crystal & symmetry & system & functional & remark & defect formation energy at the valence band maximum (q = 0) [eV] & defect formation energy at the valence band maximum (q = -1) [eV] \\
\hline
GaO & No. 92 & N_O center, under the most favorable growth conditions for the defect & r²SCAN with HSE06 band edges & further charges may be stable & 2.38 & 4.06 \\